compound	case	theory	remark	log₁₀ of the uptake-rate ratio of oxidized Co to SiO₂ at 150 °C	log₁₀ of the uptake-rate ratio of oxidized Co to SiO₂ at 250 °C	log₁₀ of the uptake-rate ratio of oxidized Co to SiO₂ at 350 °C
wurtzite CoO(0001) with 5.7 bridging OH per nm² (a model of cobalt's native oxide) versus amorphous SiO2 with 4.1 OH per nm²	initial uptake of HfCl4 after the inhibitor aniline (100 Pa; a layer with a one-molecule gap in each cell wherever it stays), precursor gas at 10 Pa	transition-state theory on HSE06-D3(BJ)//r²SCAN+rVV10 (no better than guessing on published processes)	r2SCAN+rVV10 missed its lab check on sticking probabilities; first steps on ideal surfaces, not a film's selectivity; one patch of a glass that a learned potential made; the slab has a lower form; this approach missed its lab check on selectivity; uptake on oxidised Co may be too high	0.0	0.0	0.0